DFT results

ordered Ge0.7Sn0.1Si0.2 (space group Imm2) by DFT-PBE => ΔH_mix relative to Ge7Si3 (Cm) and Ge7Sn3 (Cm) 22.44 meV per atom